We ran r2SCAN on SnGe in P-6m2 (ε_[0001] = -0.75%, uniaxial) and found that its mean transverse normal strain is 0.118 %.
We ran r2SCAN on molybdenum mononitride in P6_3/mmc (ε_[0001] = -0.75%, uniaxial) and found that its mean transverse normal strain is 0.189 %.
When TaMoVCrC2 in P4mm (ε_[110] = -2%, uniaxial) is calculated with r2SCAN, the mean transverse normal strain is 0.384 %.
We ran rVV10 on gallium monochloride in Cmcm (ε_[001] = -0.8%, uniaxial) and found that its mean transverse normal strain is 0.445 %.
When ZrAgAl in P-6m2 (ε_[0001] = +0.75%, uniaxial) is calculated with r2SCAN, the mean transverse normal strain is -0.218 %.
We ran HSE06 on MgZn4Se2Te3 in I-4m2 (ε_[001] = -1.2%, uniaxial) and found that its mean transverse normal strain is 0.434 %.
We ran HSE06 on chalcopyrite zinc tin arsenide (ε_[001] = -1.6%, uniaxial) and found that its mean transverse normal strain is 0.525 %.
When TaRu3Ge2 in P4/mmm (-1.6% uniaxial strain along [001]) is calculated with PBEsol, the mean transverse normal strain is 0.645 %.
We ran PBEsol on RbNaS in P4/nmm (ε_[001] = +0.5%, uniaxial) and found that its mean transverse normal strain is -0.173 %.
When Ca2Rh3Ni in R-3m (+2% uniaxial strain along [1-100]) is calculated with r2SCAN, the mean transverse normal strain is -0.622 %.
When B11 TiAu in P4/nmm (+1.6% uniaxial strain along [001]) is calculated with r2SCAN, the mean transverse normal strain is -0.595 %.
We ran r2SCAN on tetragonal scheelite BVO in I4_1/a (ε_[001] = +1%, uniaxial) and found that its mean transverse normal strain is -0.289 %.